compound	case	method	remark	result
Ag solute at the fcc Ir Σ3 (112)[1-10] STGB	1.38 solute atoms per nm²	DFT (PBEsol)	the same calculation in r2SCAN missed its lab check	segregation energy from its most stable site in bulk Ir (negative if bound) (most stable site) -0.44 eV
Th transport along the coincidence interface of Ir(111) with TaN(0001) of WC type, Ta-terminated	matched at 16:13 surface cells, rotated by 13.9°, TaN strained by 2.7% and 2.7%	DFT (r2SCAN)	this method missed its lab check; an idealized interface	segregation energy from its most stable site in bulk Ir (negative if bound) -0.67 eV
germanium diffusion along the CSL heterointerface of Ir(111) and O-terminated low-quartz SiO2(0001)	matched at 13:4 surface cells, rotated by 13.9°, SiO2 strained by -0.4% and -0.4%	RPBE	the same calculation in r2SCAN missed its lab check; an idealized interface; metastable, as the host can rebuild around the defect	segregation energy from its most stable site in bulk Ir (negative if bound) -1.70 eV
H hopping along the Ir/TiN coincidence interface (Ir(111) ∥ TiN(111), Ti-terminated)	matched at 16:13 surface cells, rotated by 13.9°, TiN strained by 0.8% and 0.8%	RPBE	the same calculation in r2SCAN missed its lab check; an idealized interface	segregation energy from its most stable site in bulk Ir (negative if bound) -0.72 eV